First-principles data

At the r2SCAN+rVV10//rev-vdW-DF2 level, Al–acac bond cleavage (Al(acac)* → Al* + acac*) on the Mo(111) facet (acac: acetylacetonate) (remark: this method puts whole depositions too far uphill) shows a reaction energy (each species adsorbed separately) of -0.19 eV.

According to rev-vdW-DF2, the reaction Ru(Me-amd)2* → Ru(Me-amd)* + Me-amd* on Ru(10-15) (Me-amd: N,N'-dimethylacetamidinate) (remark: this method puts whole depositions too far uphill) has a reaction energy (each species adsorbed separately) of -0.38 eV.